DFT results

LAK on r2SCAN geometries gives an H atom (of a hydroxyl; nearest O at 0.966 and 2.43 Å; its O has Zn at 1.96 Å (which has 4 O), Zn at 2.10 Å (4 O), Zn at 2.20 Å (5 O)) at interstitial H (charge -1; as a hydroxyl; nearest metals Zn at 2.5 Å, Zn at 2.5 Å, Zn at 2.7 Å, Zn at 3.2 Å and Zn at 3.6 Å) in amorphous InGaZnO4 of low density (5.53 g/cm³) (remark: such values missed their lab check, which had only other elements; a learned potential made the glass; it may ionize in a larger cell; metals trap two of the electrons, and in HSE06 such forms are almost never as stable as charge +1; includes a lasting rearrangement of the glass) a ²H C_Q of 0.305 MHz and an electric field gradient asymmetry parameter of 0.01.